Hg3Sb2Br2 in P-1 by r2SCAN+rVV10 => m_e* 0.13 m_e
La2O3 in R-3 by r²SCAN => m_e* 0.68 m_e
Ga2S3 (gallium sulfide) in I41md by r2SCAN+rVV10 => m_e* 0.51 m_e
K3La(AsO4)2 in P21 by r²SCAN => m_e* 0.53 m_e
CaLa2Se4 (calcium lanthanum selenide) in P2/m by r2SCAN+rVV10 => m_e* 0.51 m_e
Rb4Ga2S5 in P-1 by r2SCAN+rVV10 => m_e* 0.36 m_e
AgGaTe2 in I-42d by r2SCAN+rVV10 => m_e* 0.09 m_e
MnHfSnO6 (manganese hafnium tin oxide) in P42nm by r2SCAN+U => m_e* 1.20 m_e
RbGdMnS3 in Cmcm by r2SCAN+rVV10 => m_e* 3.00 m_e
CaSF in I4/mmm by r²SCAN => m_e* 1.30 m_e
double perovskite Ca2InSbO6 by r²SCAN => m_e* 0.43 m_e
Li3AlN2 in Ia-3 by r²SCAN => m_e* 0.41 m_e
MnSb2Se4 in C2/m by r2SCAN+rVV10 => m_e* 0.36 m_e
CsMgTiF6 in Imma by r2SCAN+U => m_e* 9.60 m_e
MgFeTeO6 in P312 by r2SCAN+U => m_e* 3.60 m_e
double perovskite Cs2NaScF6 by r²SCAN => m_e* 19.00 m_e
Rb2Bi(IO3)5 in Aem2 by r²SCAN => m_e* 2.00 m_e
CsSb2 (cesium antimonide) in C2/m by r2SCAN+rVV10 => m_e* 0.38 m_e
CsAgZnSe2 (cesium silver zinc selenide) in Cmme by r2SCAN+rVV10 => m_e* 0.29 m_e
Li3Ir2H9 (lithium iridium hydride) in P63/mmc by r²SCAN => m_e* 0.86 m_e
Cs2CuMnI6 (cesium copper manganese iodide) in I4/mmm by r2SCAN+U+rVV10 => m_e* 0.90 m_e
ZrF4 (zirconium fluoride) in I41/amd by r²SCAN => m_e* 8.50 m_e
Na3WO4F in Pnma by r²SCAN => m_e* 0.64 m_e
CaZr2IrO8 (calcium zirconium iridium oxide) in Cmmm by r²SCAN => m_e* 3.40 m_e